Computed values

A C atom (in a molecule with no bond to the surface; bonded to 3 H and Si; one of 3 alike) of intact adsorbed SiMe3(NEt2) on a-SiO2 with OH coverage of 4.1 nm⁻² (coverage 0.69 per nm²) was studied in HSE06 ΔSCF on r2SCAN+rVV10 geometries (remark: not checked against measurements; one small patch, and a learned potential made the glass; the surface is metastable, as it has a lower form; at best metastable, as a reacted form is lower), where its core-level C 1s binding-energy shift (relative to C bonded to 3 H and Si in gaseous SiMe3(NEt2)) equals -0.08 eV.
Within HSE06 on r2SCAN geometries, an O atom (bonded to 2 In and 2 Ga at 1.87 to 2.38 Å) in amorphous InGaZnO4 (defect-free, quenched sample 8) (remark: such values missed their lab check; a learned potential made the glass; the sign means little, as η is near 1) is found to have a NQCC C_Q for ¹⁷O of 1.80 MHz.
Tetrakis(dimethylamido)hafnium adsorbed on a full inhibitor layer of trimethylamine (bound by NMe3 → C3H8N* + ½ H2; 3.2 per nm²), less one molecule per cell, on pristine Ru(0001) (1.57 nm² cell) was studied in transition-state theory on rev-vdW-DF2//r2SCAN+rVV10 (remark: not checked against measurements; with estimated vibrations), where its Arrhenius desorption activation energy of the intact molecule at 250 °C equals 0.75 eV, its log10 of the rate constant for non-dissociative desorption in s⁻¹ at 150 °C equals 10.1, its log10 of the rate constant for non-dissociative desorption in s⁻¹ at 250 °C equals 11.8 and its log10 of the rate constant for non-dissociative desorption in s⁻¹ at 350 °C equals 13.0.
The reaction Hf(MeCp)2Me2 → Hf(MeCp)2Me* + Me* (opening one of the surface's Si-Si bonds; Hf(MeCp)2Me2 = dimethylbis(methylcyclopentadienyl)hafnium) on Si(100)-2×1:H, with a single H on every dimer atom (1.18 nm² cell, gas at 10 Pa) was studied in transition-state theory on optB88-vdW//r2SCAN+rVV10 (remark: r2SCAN+rVV10 missed its lab check on sticking probabilities; a lower path may exist; a structure isn't fully relaxed; crowded by its periodic images; with estimated vibrations), where its log10 of the forward rate constant from the adsorbed state (s⁻¹) at 250 °C equals -6.1.